{"formula": "isolated neutral As–Mo diatomic system", "case": "different orbitals for different spins, lowest state found", "xc": "scalar-relativistic r2SCAN", "⟨S^2⟩ at 1.3 Å separation": 3.76, "⟨S^2⟩ at 1.4 Å separation": 3.77, "⟨S^2⟩ at 1.5 Å separation": 3.77, "⟨S^2⟩ at 1.6 Å separation": 3.78, "⟨S^2⟩ at 1.8 Å separation": 3.82, "⟨S^2⟩ at 2 Å separation": 3.95}
{"formula": "interstitial H near the interface of SiO2 on the polar faces of 4H-SiC", "case": "4.6 Å into the 4H-SiC from interface 1, the Si face, (0001), of 4H-SiC against SiO2, bonded to 1 C + 1 Si at charge +1, bonded to 3 Si at charge -1, Fermi level at the VBM of 4H-SiC, against H2 molecules", "xc": "r2SCAN", "remark": "one site in one model; not checked against measurements", "defect formation energy in charge state +1 [eV]": 0.91, "defect formation energy in charge state 0 [eV]": 2.74}
{"formula": "a-GaZnO (Ga:Zn = 1:5)", "case": "O atom (bonded to 4 Zn; to 3 Zn without the defect; 3.64 Å from the defect) at an O vacancy (charge 0; the missing O was bonded to 4 Zn; nearest metals Zn at 1.4 Å, Zn at 1.9 Å, Zn at 1.9 Å, Ga at 3.3 Å and Zn at 3.5 Å)", "xc": "HSE06 on r2SCAN geometries", "remark": "such values missed their lab check; a learned potential made the glass", "oxygen-17 quadrupolar coupling C_Q [MHz]": 3.67}
{"formula": "reaction of HF with Si(SiH3)2(OH)–GeH3 (model compound for SiGe) that cleaves the Si–Ge linkage in aqueous solution", "case": "1 M etchant, 3 more waters treated explicitly, associative channel", "xc": "r2SCAN-D4/SMD//B3LYP-D4", "remark": "this method missed its lab check", "free energy of the pre-reaction complex with respect to the isolated reactants at 25 °C [kJ/mol]": 16.6, "free energy of TS1 with respect to the isolated reactants at 25 °C (Si–F formation with 2 H transfers) [kJ/mol]": 49.7, "ΔG for forming the first intermediate, an adduct, from the separate reactants at 25 °C [kJ/mol]": 47.9, "Gibbs free energy of TS2 (Si–Ge bond cleavage) relative to the separated reactants at 25 °C [kJ/mol]": 74.2, "ΔG(separated reactants → Int2) at 25 °C, with the bond cleaved and a new substituent on the central atom [kJ/mol]": 56.2, "relative Gibbs energy of the post-reaction complex (25 °C, separated reactants as zero) [kJ/mol]": -59.6}